{"formula": "RuRh2Pt", "sg": "P4/mmm, tetragonal", "xc": "r2SCAN meta-GGA", "imaginary part of the interband dielectric function at 0.5 eV": 251, "imaginary part of the interband dielectric function at 0.75 eV": 143, "imaginary part of the interband dielectric function at 1 eV": 103, "imaginary part of the interband dielectric function at 1.25 eV": 65, "imaginary part of the interband dielectric function at 1.5 eV": 46, "imaginary part of the interband dielectric function at 2 eV": 32}